O-precovered Mo(110) (8.0 O per nm²) with adsorbed MoOI3 (supercell area of 1.12 nm²) was studied in r2SCAN+rVV10//rev-vdW-DF2 (remark: the same calculation in rev-vdW-DF2 missed its lab check on clean surfaces; the layer rearranges into a higher form than its reference, and a lower one may exist; an adsorbed state may be short-lived), where its ΔE_ads relative to the clean surface (positive = weaker adsorption) equals 2.44 eV.